First-principles data

Formula, Symmetry, measured, Functional, Remark, Formation energy [eV per atom]
ZrWTi2C4, I-4m2, -, PET-MAD-S 1.6 (machine-learned potential), -, -0.76
LaLu3S4, Pm-3m, -, PET-OMat-S (machine-learned potential), -, -1.87
RuCuAl2, P4/mmm, -, DFT (PBEsol), -, -0.51
AlBPSb, P3m1, -, PET-MAD-S 1.6 (machine-learned potential), -, -0.15
ScMg4, I4/m, -, DFT (PBEsol), -, 0.03
calcium cyanamide, R-3m, formation enthalpy -83.8 kcal/mol (298 K), DFT (PBEsol), -, -0.96
TiWMoC2, R3m, -, DFT-LDA, doubtful: it includes the strain energy of another functional's geometry, -0.29
GaBP2, P-4m2, -, DFT (PBEsol), -, -0.21